First-principles data

Task: estimate the r²SCAN on HSE06 geometries result for Mg_Zr-N_O in monoclinic zirconium(IV) oxide (charge 0, spin 1/2, on the O site with 3 Zr at a mean 2.09 Å, about C1 symmetry, nucleus: O with 1 N at 1.37 Å, 1 Mg at 2.16 Å and 1 Zr at 2.22 Å, 1.37 Å from the atom with the most spin).
Answer: nuclear quadrupole coupling constant of ¹⁷O -12.1 MHz and net spin within the atom's Voronoi cell 0.184 electrons

Q: What does rev-vdW-DF2 give for atomic Si adsorbed on Si-terminated tetragonal WSi2(112) precovered with 14.5 O per nm² (1.24 nm² cell) (remark: the surface itself rearranges; the layer rearranges into a lower form than its reference; may include a further rebuilding of the surface)?
A: The shortest bond from adsorbate Si to surface Si is 2.27 Å and the closest Si(ads)–W(surf) contact is 2.45 Å.

Task: estimate the RPBE on r²SCAN geometries result for vanadium diffusion via vacancies in molybdenum monocarbide [P-6m2] (substitutional on the Mo site, paired with V_Mo) (remark: the same calculation in r2SCAN missed its lab check).
Answer: activation energy of diffusion at a fixed vacancy concentration 2.69 eV

Q: What does DFT (r2SCAN) give for P on In's site next to S on P's site in zinc-blende InP [F-43m] (charge +1, C3v symmetry, atom: the defect's S, with 3 In as neighbours) (remark: further local modes may be missing)?
A: The maximum eigenvalue of the atom's 3×3 on-site Hessian block (all other atoms frozen) is 9.50 eV/Å², the middle eigenvalue of the on-site force-constant matrix with all other atoms held fixed is 9.49 eV/Å² and the lowest eigenvalue of the single-atom Hessian (all other atoms frozen) is 2.89 eV/Å².

Q: What does HISS give for a vacant O site near the interface of orthorhombic-phase HfO2(100) on amorphous Al2O3 (0.1 Å from interface 2 on the o-HfO2 side, site with 1 Al and 2 Hf neighbours) (remark: one site in one model; a metastable level in HSE06; includes a wider rearrangement of the stack; the same calculation in HSE06 missed its lab check)?
A: The Et − EV (-1/-2, o-HfO2) is 6.09 eV.

Task: estimate the r²SCAN+rVV10 result for a surface O atom (bonded to Zn, and to W of the adsorbate; 0.2 Å above the adsorbate-free surface's top heavy atom) beside reacted WF6 (split into F5W (on O and Zn) and F (on Zn)) on fluorinated wurtzite ZnO(10-10) slab, 11.9 F per nm² (θ = 0.75 nm⁻²) (remark: the surface is metastable, as it has a lower form; other products may be lower).
Answer: d_O-Zn 1.97 Å and substrate–adsorbate bond distance d(O–W) 1.73 Å

Task: estimate the PBEsol on r²SCAN geometries result for an Rh atom dissolved interstitially in amorphous La2Si2O7 (q = +3, EF = Eg/2 above the VBM, average of the lowest-energy sites of all cells) (remark: not checked against measurements; a learned potential made the glass).
Answer: E_sol (ref. bulk Rh) 3.82 eV and solution energy relative to a free Rh atom -2.85 eV

Task: estimate the RPBE//r²SCAN+rVV10 result for the removal of one surface atom as AlF3(g) on initially bare α-Al2O3(0001), after adsorbing 2.9 HF per nm² (1.37 nm² cell) (remark: not checked against measurements; an upper bound).
Answer: lowest-energy removal cost among the sites examined, any ligands taken off the surface 5.73 eV

Q: What does r²SCAN+rVV10 give for polar o-Hf0.5Zr0.5O2 co-doped with cation-site Al (6.25%) and anion-site Cl (3.12%) (unstressed, a single quasi-random Hf15Zr15Al2O62Cl2 supercell, uniform P reversal in which polar and spacer layers trade places)?
A: The mean anion shift relative to the cation sublattice is 0.397 Å and the path-averaged Z* per anion is -1.91 e.

Task: estimate the DD-PBE0 on HSE06 geometries result for Sn on In's site next to interstitial O in bixbyite In2O3 [Ia-3] (charge 0, spin 1/2, on the In site with 6 O at a mean 2.19 Å, about C1 symmetry, nucleus: In with 6 O at 2.12 to 2.28 Å, 2.53 Å from the atom with the most spin) (remark: this charge is never the stable one; the isotropic part lacks core polarization).
Answer: ¹¹⁵In isotropic hyperfine constant -103 MHz and anisotropic ¹¹⁵In hyperfine interaction constant b (A∥ = a + 2b) 3.39 MHz

Task: estimate the rev-vdW-DF2 result for an ordered monolayer of the phosphonic acid C6H7O3P (R-PO(OH)2 → RPO3H* + ½ H2, R = phenyl) on pristine ZrN(100) (packing density 3.82 molecules/nm², 2 per supercell).
Answer: average number of bonds anchoring the adsorbate to the surface 2 per molecule and average adsorbate–substrate bond length d(O–Zr) 2.21 Å

Q: What does RPBE//rev-vdW-DF2 give for the reaction Cu(hfac)(vtms)* → Cu(CF3C(O)CC(CF3)O)(vtms)* + H* on Al-terminated θ-CuAl2(001) precovered with 5.5 C2H5 per nm² (1.83 nm² cell, hfac: hexafluoroacetylacetonate, vtms: vinyltrimethylsilane, SiC5H12) (remark: the surface itself rearranges; it may split as it lands; the layer rearranges into a higher form than its reference, and a lower one may exist; the reactant is unbound in this method, so this means little)?
A: The ETS − EIS, with the adsorbed reactant as initial state is 6.18 eV.